DFT results

| Formula | Space group | Case | Functional | Elastic shear modulus [GPa] | Young's modulus E [GPa] |
|---|---|---|---|---|---|
| NaBO₂ | P2₁/c, #14 | - | r2SCAN meta-GGA | 29 | 73 |
| NaTl₃Se₂O₆ | P3̄m1, #164 | - | r2SCAN+rVV10 | 9 | 25 |
| Li2YBO4 | I-42m | - | r2SCAN meta-GGA | 93 | 236 |
| In₂PdY | Cmcm, #63 | - | r2SCAN meta-GGA | 41 | 107 |
| VK₃Se₄ | Pnma, #62 | - | r2SCAN+rVV10 | 9 | 24 |
| MnMoP₂ | P6₃/mmc, #194 | spin-restricted | r2SCAN meta-GGA | 101 | 262 |
| Ti6AgAu | Pm-3 | - | r2SCAN meta-GGA | 67 | 172 |
| Cr₂V₃C₄ | Cmcm, #63 | - | DFT (PBE) | 153 | 388 |
| HoAu3 | Pmmn | - | r2SCAN meta-GGA | 32 | 87 |
| Sn₂Hf | P6₂22, #180 | - | r2SCAN meta-GGA | 61 | 153 |
| Pb₂EuCaLi₄ | R3̄m, #166 | - | r2SCAN+rVV10 | 27.3 | 64 |
| Cr₂GdSi₂C | P4/mmm, #123 | - | r2SCAN meta-GGA | 104 | 254 |
| ReW₂VB₄ | Pmm2, #25 | - | r2SCAN meta-GGA | 178 | 456 |
| Tl₂C₆S | P3̄m1, #164 | - | r2SCAN+rVV10 | 41 | 102 |
| ordered ReGa₀.₅Al₀.₅Ge | P4/nmm, #129 | - | r2SCAN meta-GGA | 156.7 | 375 |
| Pt₃HgS₄ | P2/m, #10 | - | r2SCAN meta-GGA | 19 | 54 |